First-principles data

With DFT (r2SCAN), we obtain for RhIrPt2 (space group R3m) a mean atomic volume of 14.6 Å³/atom.
With DFT (r2SCAN), we obtain for Nb2 Ta9 (space group C2/m, #12) an energy width ΔE of the hyperbolic window of 0.00 eV and an average interband dielectric loss factor ε″ over the 800–2500 nm band of 9.3.
Calculations on O9 Rb3 Th1 U2 (space group P3m1, #156) with r2SCAN+U yield a magnetization M of 0.07 μB/atom.
With hybrid DFT (HSE06), we obtain for Y4Ga2O9 (space group P21/c) a calculated electronic band gap of 5.33 eV.